First-principles data

Task: estimate the r²SCAN result for Sc substituting for Ga in rock-salt GaN (Fm-3m) (1 in 16).
Answer: lattice parameter a 4.237 angstrom, average of the 6 shortest interatomic distances from the doping site 2.184 angstrom and volumetric strain based on volume per atom 1.461 %

Q: What does rVV10 give for the neutral Pb vacancy (site 1 of 3) in ordered PbS0.25Se0.75 (Pmm2, orthorhombic) (32-atom cell) (remark: doubtful)?
A: The total spin magnetic moment of the cell is 0.424 μ_B and the largest local magnetic moment (spin contribution) is 0.038 μ_B.